Simulation summary

Ba2SrMoO6 (space group C2/m); r²SCAN; bulk modulus 112 GPa
hafnium monochloride (space group R-3m); r2SCAN+D4; bulk modulus 41 GPa